At the r²SCAN level, monoclinic Er2Te4O11 (space group C2/c, No. 15) shows an electron effective mass m* of 2.40 m_e.
At the r²SCAN level, hexagonal LiNi6Si6 (space group P6/mmm, No. 191) shows a real part ε1 of the complex permittivity for 633 nm light of -1.5 and an imaginary relative permittivity (2nk) at 633 nm of 15.
At the r²SCAN level, tetragonal Zr2Pd2In (space group P4/mbm, No. 127) shows a 5p orbital population per In atom (occupied states) of 2.4 and a normalized first moment of the occupied In 5p projected density of states about EF of -2.66 eV.
At the r²SCAN level, tetragonal MnPdAu2 (space group I-4m2, No. 119) shows an interband ε2 at 3 eV of 15 and an interband ε2 at 5 eV of 5.0.